Calculated properties

According to DFT (r2SCAN), iridium-193 Mössbauer spectra of Y2IrZn (space group P2_1/m) has an isomer shift against Ir metal (Ir) of 1.98 mm/s. At the r2SCAN+rVV10 level, iridium-193 Mössbauer spectra of Y6Ir2Te3Se (space group C2/m) shows an isomer shift against Ir metal (Ir) of 3.29 mm/s.